{"formula": "breaking of the Ga-As bond in a cluster model of GaAs, Ga(OH)2(H2O)-AsH2, on reaction with HF in the aqueous phase", "case": "3 further explicit waters, etchant at 1 mol/L, a path on which the metal first binds the new group", "xc": "LC-ωPBE-D3(BJ)/SMD//B3LYP-D4", "remark": "this method missed its lab check; the change with temperature is unreliable; the metal has fewer neighbors than in many solids, so may react far more easily than its film; the metal may hold too few waters; ωB97M-V's barriers on metals are below measured ones", "log10 of the Eyring rate constant per bond (s⁻¹) at 80 °C and 1 M etchant": 2.8}